{"compound": "LaYSc2O6", "space_group": "P-3m1", "method": "HSE06 hybrid DFT", "computed band gap [eV]": 4.90}
{"compound": "cubic SbNa3", "space_group": "Fm-3m", "method": "HSE06@PBE", "computed band gap [eV]": 1.08, "measured": "SbNa3 (hexagonal, P63/mmc): band gap = 1.1 eV (n-type photocathode)"}
{"compound": "cryolite-type Na3LuF6", "method": "DFT (PBEsol)", "computed band gap [eV]": 5.50}
{"compound": "2H-WS2", "space_group": "P63/mmc", "method": "GFN1-xTB (tight binding)", "remark": "doubtful: it relaxed to a cell whose proportions differ from the given one's by over 8%", "computed band gap [eV]": 1.85, "measured": "band gap = 1.35 eV (2H, single crystal, 300 K, indirect, optical absorption)"}